Q: What does optPBE-vdW give for IrRu<sub>8</sub> (space group I4/mmm, tetragonal)?
A: The density of states within about 0.4 eV of the Fermi level is 1.028 states/eV per atom.